Computed values

| Compound | Symmetry | Case | Theory | Substitution energy [eV] |
|---|---|---|---|---|
| SnGe$_{11}$ | P3m1, no. 156 | substitutional Bi impurity at the Ge site (site 10 of 11), 1/44 substitution | PET-OMAD-S (machine-learned potential) | 0.97 |
| TlAlS$_2$ | P6$_3$/mmc, no. 194 | substitutional Mn impurity at the Al site, 1/8 substitution | DFT-PBEsol | 1.55 |